With DFT (PBEsol), we obtain for CuCdGaS3 (space group Cm) a formation energy of -0.61 eV per atom.
With MACE-MPA-0 (machine-learned potential), we obtain for MgCd3Zn2Te5Se (space group Cm) a formation energy of -0.56 eV per atom.
Calculations on Mg2ZnV2O8 (space group C2/m) with SOGGA11 yield a formation energy of -2.00 eV per atom.
Calculations on Ga12Sn3Sb6TeS2 (space group Fmm2) with r2SCAN meta-GGA yield a formation energy of -0.21 eV per atom.